Cd₂HgS₂Te [Imm2], biaxially strained by +3% in the (010) plane, cell otherwise fixed
functional: r²SCAN
remark: without LO-TO splitting
maximum zone-center phonon frequency (no LO-TO splitting): 248 1/cm

V2MoCr [Fm-3m], -0.75% uniaxial strain along [110]
functional: HSE
remark: without LO-TO splitting
maximum zone-center phonon frequency (no LO-TO splitting): 324 1/cm

hcp Ag [P6₃/mmc], applied [112̄0]–[0001] shear of +0.75%
functional: SCC-DFTB (tight binding)
remark: without LO-TO splitting
maximum zone-center phonon frequency (no LO-TO splitting): 108 1/cm

ordered Sn₀.₅Ge₂.₅C [Cmm2]
functional: PET-OMAD-S (machine-learned potential)
remark: without LO-TO splitting
maximum zone-center phonon frequency (no LO-TO splitting): 542 1/cm